{"formula": "Ca₂IrRhGa", "sg": "C2, monoclinic", "xc": "GGA-PBEsol", "density of states within about 0.4 eV of the Fermi level [states/eV per atom]": 0.475, "shear modulus (Hill average) [GPa]": 39.74, "Young's modulus (Hill average) [GPa]": 104.5, "Poisson's ratio (Hill average)": 0.315, "longitudinal speed of sound in a polycrystal [km/s]": 4.449, "transverse speed of sound in a polycrystal [km/s]": 2.314}
{"formula": "Ga₂Al₃N₃P₂", "sg": "R3m, rhombohedral", "case": "silicon on the phosphorus site (next to 1 Al and 3 Ga), substituted fraction x = 1/8", "xc": "GGA-PBEsol", "density of states within about 0.4 eV of the Fermi level [states/eV per atom]": 0.136}
{"formula": "LiEuPSe₄", "sg": "Ama2, orthorhombic", "case": "neutral europium vacancy, 28-atom supercell", "xc": "HSE", "density of states within about 0.4 eV of the Fermi level [states/eV per atom]": 0.252, "spin polarisation near the Fermi level [%]": 67.76, "net spin moment of the cell [μB]": 19, "largest spin moment on one atom [μB]": 6.662}
{"formula": "Pt9Pd2Sb", "sg": "P4/mmm", "xc": "HSE", "density of states within about 0.4 eV of the Fermi level [states/eV per atom]": 0.871}